1. tetragonal NbP (101)/monoclinic SrBi2O4 (100) interface: r2SCAN+rVV10 with HSE06 band edges (remark: this method failed a lab check: a barrier's change between two metals on one substrate) n-type Schottky barrier height 0.82 eV, p-type Schottky barrier height 2.71 eV
2. TiSi2 (010) [Fddd]/tetragonal ZnSnAs2 (110) interface: r2SCAN+rVV10 with HSE06 band edges (remark: this method failed a lab check: a barrier's change between two metals on one substrate) n-type Schottky barrier height 0.05 eV, p-type Schottky barrier height 0.59 eV
3. C15 MgCu2 (110)/orthorhombic Sb2Se3 (100) interface: r2SCAN+rVV10 with HSE06 band edges (remark: this method failed a lab check: a barrier's change between two metals on one substrate) n-type Schottky barrier height 0.49 eV, p-type Schottky barrier height 0.85 eV
4. TiPt8 on 4H-SiC(0001): r2SCAN with HSE06 band edges (remark: this method failed its lab check) n-type Schottky barrier height 1.85 eV, p-type Schottky barrier height 1.29 eV
5. rhombohedral Bi (01-12)/monoclinic CuNbO3 (110) interface: r2SCAN+rVV10 with HSE06 band edges (remark: this method failed a lab check: a barrier's change between two metals on one substrate) n-type Schottky barrier height 0.17 eV, p-type Schottky barrier height 2.07 eV
6. rock-salt TbAs (100)/cubic MgAl2O4 (100) interface: r2SCAN+rVV10 with HSE06 band edges (remark: this method failed a lab check: a barrier's change between two metals on one substrate; 4f levels left out) n-type Schottky barrier height 2.86 eV, p-type Schottky barrier height 4.41 eV
7. B2 YAg (100)/trigonal Hf2N2S (01-11) interface: r2SCAN+rVV10 with HSE06 band edges (remark: this method failed a lab check: a barrier's change between two metals on one substrate) n-type Schottky barrier height 0.11 eV, p-type Schottky barrier height 1.64 eV
8. cubic VH2 (110)/tetragonal BaHfN2 (001) interface: r2SCAN+rVV10 with HSE06 band edges (remark: this method failed a lab check: a barrier's change between two metals on one substrate) n-type Schottky barrier height 0.18 eV, p-type Schottky barrier height 1.96 eV
9. ZnO (0001) contacted by HfSi: r2SCAN with HSE06 band edges (remark: this method failed its lab check) n-type Schottky barrier height -0.88 eV, p-type Schottky barrier height 3.38 eV
10. GaN (000-1) contacted by ZrIr2: r2SCAN with HSE06 band edges (remark: this method failed its lab check) n-type Schottky barrier height 0.99 eV, p-type Schottky barrier height 2.16 eV
11. TiSi on Si(001), with segregated Ba: r2SCAN with HSE06 band edges (remark: this method failed its lab check) n-type Schottky barrier height 0.35 eV, p-type Schottky barrier height 0.77 eV
12. tetragonal TaO2 (101)/cubic KMnF3 (111) interface: r2SCAN+rVV10 with HSE06 band edges (remark: this method failed a lab check: a barrier's change between two metals on one substrate) n-type Schottky barrier height 1.43 eV, p-type Schottky barrier height 3.64 eV
13. fcc Cu (110)/orthorhombic MgB7 (011) interface: r2SCAN+rVV10 with HSE06 band edges (remark: this method failed a lab check: a barrier's change between two metals on one substrate) n-type Schottky barrier height 1.29 eV, p-type Schottky barrier height 0.86 eV
14. R-3m Sb(0001) on C2/c SnNb2O6(001): r2SCAN+rVV10 with HSE06 band edges (remark: this method failed a lab check: a barrier's change between two metals on one substrate) n-type Schottky barrier height 0.33 eV, p-type Schottky barrier height 2.15 eV
15. Ru(0001) on Li3PO4(110) (lithiophosphate structure): r2SCAN+rVV10 with HSE06 band edges n-type Schottky barrier height 4.40 eV
16. D88 Ti5Si3 (0001)/cubic Si (111) interface: r2SCAN+rVV10 with HSE06 band edges (remark: this method failed a lab check: a barrier's change between two metals on one substrate) n-type Schottky barrier height 0.38 eV, p-type Schottky barrier height 0.74 eV